{"formula": "FeCdTe2", "sg": "#115", "xc": "PBE", "maximum spin magnetic moment on a single atom [μ_B]": 3.019}
{"formula": "MoW2S9", "sg": "Cmmm", "xc": "PBE+rVV10L", "density of states N(E) averaged over approximately EF ± 0.4 eV [states/eV per atom]": 0.584}
{"formula": "SnSiO4", "sg": "#5", "case": "(010)-plane biaxial strain: -2.4%", "xc": "HSE06@PBE", "calculated band gap [eV]": 4.21}
{"formula": "Sn2Si4C3Ge3", "sg": "#8", "case": "+2.4% (010) biaxial strain, out-of-plane dimension fixed", "xc": "r2SCAN", "average distance from each atom to its closest neighbor [Å]": 2.117, "smallest first-neighbour distance of carbon [Å]": 1.928, "longest C bond length in the first coordination shell [Å]": 2.356}
{"formula": "Al4NiCo2Ir", "sg": "#47", "case": "(001)-plane biaxial strain: -2.25%", "xc": "PBEsol", "density of states N(E) averaged over approximately EF ± 0.2 eV [states/eV per atom]": 0.459, "spin polarization around the Fermi energy [%]": 2.80, "maximum spin magnetic moment on a single atom [μ_B]": 0.134, "E(ε) − E(0) [meV/atom]": 6.880, "half-trace of the in-plane stress tensor (compression negative) [GPa]": -3.706}
{"formula": "SnPdSc", "sg": "#216", "xc": "PBEsol", "heat of formation [eV atom⁻¹]": -0.85}
{"formula": "AlGa4In3Te8", "sg": "#156", "xc": "PET-OMat-S+D3(BJ) (machine-learned potential)", "average volume per atom [Å3/atom]": 31.8}
{"formula": "MoSnS4", "sg": "#10", "xc": "LDA", "density of states N(E) averaged over approximately EF ± 0.2 eV [states/eV per atom]": 0.393, "VRH shear modulus G [GPa]": 35.48, "Young's modulus (Voigt–Reuss–Hill average) [GPa]": 87.49}